Computed values

Compound, Method, Remark, Electron barrier height [eV]
amorphous Sc0.6Al0.4O0.91N0.39/4H-SiC interface, r²SCAN with hybrid band edges, a learned potential made the glass; this method failed a lab check: barrier for electrons, 0.536